DFT results

formula, space group, system, functional, remark, result
SrCaCu2, Amm2, -, r2SCAN, -, V/N 26 A^3/atom
V4Si3Ge, R3, -, LDA, -, E_f -0.5 eV/atom
Cd2GeO4, "I-42m, tetragonal", -, MACE-MPA-0 (machine-learned potential), -, "C44 26.40 GPa; νH 0.363; speed of sound (longitudinal, polycrystalline) 4.124 km s⁻¹; aggregate shear-wave velocity VS 1.910 km s⁻¹; θD^el 249.0 K"
NaBiSe2, "R-3m, rhombohedral", -, r2SCAN, -, total (electronic + ionic) dielectric constant 46
K2ZrClI3Br2, "Cm, monoclinic", -, HSE06, doubtful: this method may have relaxed the cell to another structure than the given one, maximum zone-centre vibrational frequency of the computational cell 293.0 cm⁻¹
Zr2TiMo3N6, "P312, trigonal", -, r2SCAN, -, D(E) averaged from about 0.4 eV below to about 0.4 eV above EF 0.333 states/eV per atom
LiTaRuGe, "F-43m, cubic", -, PET-MAD-S 1.6+D3(BJ) (machine-learned potential), -, isotropic shear modulus μ (Hill approximation) 77.67 GPa; polycrystalline Young's modulus (Hill) 205.0 GPa; C11 244.1 GPa; C12 162.3 GPa; C44 119.2 GPa; νH 0.320
Al2TeSe4, "I4/m, tetragonal", -, SOGGA, -, total (electronic + ionic) dielectric constant 17
TiMo3S5Se3, P3m1, on the lattice of TiSn3S5Se3, rVV10, doubtful, D(E) averaged from about 0.4 eV below to about 0.4 eV above EF 0.783 states/eV per atom; spin polarisation in the vicinity of the Fermi level 35.94 %
ordered AlP0.75Sb0.25, "Amm2, orthorhombic", -, optPBE-vdW, -, V/N 23 A^3/atom
Zr2S, "P-3m1, trigonal", -, r2SCAN, -, crystallographic density Dx 5.842 g/cm3; unit-cell parameter a 3.527 Å
ScAlTa2O8, "P2/m, monoclinic", -, r2SCAN, -, E_f -3.3 eV/atom
Ru4SnN2O, "P-6m2, hexagonal", -, r2SCAN+rVV10, -, D(E) averaged from about 0.2 eV below to about 0.2 eV above EF 0.844 states/eV per atom
GeSbTe3, R-3, -, r2SCAN+D3(BJ), -, V/N 32 A^3/atom
CdSn2I6, C2/m, -, rVV10, -, E_f -0.9 eV/atom
Ga2AlAs3, "I-4m2, tetragonal", external pressure of 1.5 GPa, r2SCAN, -, lowest zone-center optical phonon frequency (negative if imaginary) 73.22 cm⁻¹; isotropic average of the lattice thermal conductivity tensor at 300 K 38.19 W m-1 K-1; lattice thermal conductivity perpendicular to the c axis at 300 K 41.41 W m-1 K-1; orientation-averaged phonon thermal conductivity at 300 K for isotopically pure material 38.85 W m-1 K-1
In2Al2PAs3, "Cm, monoclinic", -, HSE06, -, calculated Eg^dir 1.656 eV
O, "P42/mnm, tetragonal", external pressure of 3 GPa, LDA, -, V/N 12 A^3/atom
AuCu5, "P4/mmm, tetragonal", -, PET-MAD-S 1.6 (machine-learned potential), -, V/N 13 A^3/atom
pyrite-type GeN2, "Pa-3, cubic", "(001) biaxial strain, ε = +0.5%", PBEsol, without LO-TO splitting, highest Γ-point phonon frequency 988 cm⁻¹
W2IrCuAl2, F222, -, SCAN+rVV10, -, V/N 15 A^3/atom
Co2NiSi3P6, "C2, monoclinic", -, HSE06, "doubtful: the cells may differ in a second way, such as a distortion that only some of them made, so their differences needn't come from the stated change; without LO-TO splitting", highest Γ-point phonon frequency 570 cm⁻¹
InGa4Al3N8, "R3m, rhombohedral", -, PBEsol, -, average electron effective mass 0.21 m_e
PtSeSO8, "Cm, monoclinic", -, GW (G0W0@HSE06), -, calculated band gap Eg 5.1 eV